Computed values

| formula | space group | case | functional | 50% quantile of the κL-weighted phonon frequency distribution [cm⁻¹] | 90% quantile of the κL-weighted phonon frequency distribution [cm⁻¹] |
|---|---|---|---|---|---|
| ZnMnP2O7 | P21/c, monoclinic | T = 300 K | r2SCAN+U | 57 | 168 |